Calculated properties

With DD-RSH-CAM, we obtain for a nickel interstitial (Ni_i) in monoclinic B4C [Cm] (remark: a lower state may be missing; less sure for a partly filled d or f shell; this method missed its lab check) a charge-state transition level (2+/+) referenced to the VBM of 0.77 eV, a charge-state transition level (2+/+) under the CBM of 3.25 eV, a charge-state transition level (+/0) referenced to the VBM of 2.10 eV, a charge-state transition level (+/0) under the CBM of 1.92 eV, a charge-state transition level (0/3-) referenced to the VBM of 3.70 eV and a charge-state transition level (0/3-) under the CBM of 0.32 eV.
With HSE06, we obtain for P at the Se site of monolayer GeSe in its puckered, phosphorene-type phase (free-standing) (remark: such values missed their lab check) a charge-state transition level (0/-) referenced to the VBM of 0.61 eV, a charge-state transition level (0/-) under the CBM of 1.30 eV and a position of the 0/-1 defect transition level relative to E_vac of -4.51 eV.
With r2SCAN, we obtain for a vacant hafnium site (Va_Hf) in tetragonal HfO4Si [I41/amd] (net magnetization 0 μB (q = -2), 1 μB (q = -3)) (remark: one charge is never the lowest (negative U); less sure for a partly filled level; this method missed its lab check) a charge-state transition level (2-/3-) referenced to the VBM of 1.13 eV and a charge-state transition level (2-/3-) under the CBM of 4.87 eV.
With HSE06, we obtain for sodium on the magnesium site paired with a vacant magnesium site (Na_Mg–Va_Mg) in rocksalt MgO (lowest-energy structure taken separately for each charge) (remark: not checked against measurements) a charge-state transition level (0/-) referenced to the VBM of 0.66 eV, a rate of change with pressure of ET − EV for the (0/-1) level of 3 meV/GPa and a pressure coefficient of the (0/-1) transition level relative to the conduction band, as depth below the CBM of 61 meV/GPa.
With r2SCAN, we obtain for rhenium on the silicon site (Re_Si) in α-quartz O2Si [P3221] (net magnetization 1 μB (q = +2), 2 μB (q = +1)) (remark: this method missed its lab check) a charge-state transition level (2+/+) referenced to the VBM of 0.93 eV and a charge-state transition level (2+/+) under the CBM of 5.68 eV.
With HSE06 on r2SCAN geometries, we obtain for an extra Zn atom in fluorosilicate glass (SiOF) with 7% F (most stable site in each amorphous cell, cell-averaged) (remark: not checked against measurements; the glass is a bond-switching model) a charge-state transition level (2+/+) referenced to the VBM of 3.24 eV and a charge-state transition level (+/0) referenced to the VBM of 3.27 eV.
With r2SCAN with HSE06 band edges, we obtain for a boron interstitial (B_i) in sapphire (Al2O3) (remark: a lower state may be missing; the host's gap may be too narrow) a charge-state transition level (2-/3-) referenced to the VBM of 6.59 eV and a charge-state transition level (2-/3-) under the CBM of 1.52 eV.
With G0W0 from r2SCAN + r2SCAN+rVV10 relaxation energies, we obtain for scandium on the tungsten site (Sc_W) in 2H-S2W [P63/mmc] (remark: less sure for a partly filled d or f shell; a charge may not be stable; an unsure finite-size correction; a doubtful quasiparticle; not converged with the cell's size; not checked against measurements) a charge-state transition level (2-/3-) referenced to the VBM of 1.70 eV.
With DD-RSH-CAM, we obtain for Fe on Ti's site in anatase TiO2 [I41/amd] (remark: less sure for a partly filled d or f shell; a charge may not be stable; this method missed its lab check) a charge-state transition level (2+/+) referenced to the VBM of 1.18 eV, a charge-state transition level (2+/+) under the CBM of 3.48 eV, a charge-state transition level (+/0) referenced to the VBM of 1.42 eV, a charge-state transition level (+/0) under the CBM of 3.24 eV, a charge-state transition level (0/-) referenced to the VBM of 1.54 eV and a charge-state transition level (0/-) under the CBM of 3.12 eV.
With HSE06, we obtain for interstitial oxygen paired with interstitial oxygen (O_i–O_i) in bixbyite In2O3 (lowest-energy structure taken separately for each charge) (remark: not checked against measurements) a charge-state transition level (+/0) referenced to the VBM of 1.10 eV, a rate of change with pressure of ET − EV for the (+1/0) level of -10 meV/GPa and a pressure coefficient of the (+1/0) transition level relative to the conduction band, as depth below the CBM of 47 meV/GPa.
Calculations on a fluorine interstitial (F_i) in wurtzite GaN with r2SCAN with HSE06 band edges + a polaron self-interaction correction (remark: a lower state may be missing; a charge may not be stable; the host's gap may be too narrow) yield a charge-state transition level (+/0) referenced to the VBM of 0.59 eV, a charge-state transition level (+/0) under the CBM of 2.62 eV, a charge-state transition level (0/-) referenced to the VBM of 0.69 eV and a charge-state transition level (0/-) under the CBM of 2.52 eV.
With PBEsol on r2SCAN geometries, we obtain for a single Ga impurity in organosilicate low-k glass (SiCOH) with one methyl group for each three Si (most stable site in each amorphous cell, cell-averaged) (remark: not checked against measurements; the glass is a bond-switching model) a charge-state transition level (+/0) referenced to the VBM of 4.26 eV.
With DD-r2SCAN, we obtain for fluorine on the oxygen site paired with a vacant oxygen site (F_O–Va_O) in rutile GeO2 (lowest-energy structure taken separately for each charge) (remark: not checked against measurements) a charge-state transition level (+/0) referenced to the VBM of 4.58 eV, a rate of change with pressure of ET − EV for the (+1/0) level of 33 meV/GPa and a pressure coefficient of the (+1/0) transition level relative to the conduction band, as depth below the CBM of 19 meV/GPa.
Calculations on aluminum on a lattice site paired with oxygen on a lattice site (Al_C–O_C) in cubic C [Fd-3m] (lowest-energy structure taken separately for each charge) with HSE06 yield a charge-state transition level (0/-) referenced to the VBM of 2.96 eV, a rate of change with pressure of ET − EV for the (0/-1) level of -2 meV/GPa and a pressure coefficient of the (0/-1) transition level relative to the conduction band, as depth below the CBM of 7 meV/GPa.
With DD-RSH-CAM, we obtain for an iron interstitial (Fe_i) in diamond-cubic Ge [Fd-3m] (remark: an unsure finite-size correction; a lower state may be missing; spin-orbit coupling matters here, and is left out; less sure for a partly filled d or f shell; a charge may not be stable; this method missed its lab check) a charge-state transition level (2+/+) referenced to the VBM of 0.26 eV and a charge-state transition level (2+/+) under the CBM of 0.45 eV.
With dielectric-dependent range-separated hybrid r2SCAN, we obtain for Se at the Sn site of monolayer SnSe in its puckered, phosphorene-type phase (free-standing) (remark: the same atoms are lower as another defect; one charge is never the lowest in HSE06 (negative U); such values missed their lab check) a charge-state transition level (+/0) referenced to the VBM of 0.16 eV, a charge-state transition level (+/0) under the CBM of 2.03 eV and a position of the +1/0 defect transition level relative to E_vac of -4.92 eV.